First-principles data

ScFeS3 in Pm-3m
functional: SevenNet-0 (machine-learned potential)
formation energy from the elements: -0.7 eV/atom

BiAlPAs in P3m1
functional: DFT (PBE)
formation energy from the elements: -0.1 eV/atom

In2GaAl2N5 in R3m
functional: DFT (PBE)
formation energy from the elements: -0.5 eV/atom

NiCuAl2 in P4/mmm
functional: r2SCAN meta-GGA
remark: doubtful: it includes the strain energy of another functional's geometry
formation energy from the elements: -0.5 eV/atom

WZrS3Se in P3m1
functional: rev-vdW-DF2
formation energy from the elements: -1.0 eV/atom

Hf2Ti3CN4 in R-3m
functional: r2SCAN meta-GGA
formation energy from the elements: -1.8 eV/atom

Ga6As5Sb in Cm
functional: DFT (PBEsol)
formation energy from the elements: -0.3 eV/atom

Ni2CuSn in Pmm2
functional: MACE-MPA-0 (machine-learned potential)
formation energy from the elements: -0.1 eV/atom

ZrVN2 in P-6m2
functional: DFT (PBE)
formation energy from the elements: -1.2 eV/atom

ZnCo2Se4 in Fd-3m
functional: DFT (PBE)
formation energy from the elements: -0.4 eV/atom

Ca2Mn2SiGe3 in Immm
functional: DFT (PBE)
formation energy from the elements: -0.3 eV/atom

TmNiAs in F-43m
functional: PET-OMat-S (machine-learned potential)
formation energy from the elements: -0.9 eV/atom

Ni4InSi in P-6m2
functional: DFT (PBE)
formation energy from the elements: -0.2 eV/atom

delta-HfN
functional: DFT (PBE)
formation energy from the elements: -1.9 eV/atom
experiment: formation enthalpy -1.91 eV/atom (B1, 298 K)

InGa2BN4 in P3m1
functional: PET-OMat-S (machine-learned potential)
formation energy from the elements: -0.2 eV/atom

Ba2SnTiO6 in Pmm2
functional: LAK
formation energy from the elements: -3.0 eV/atom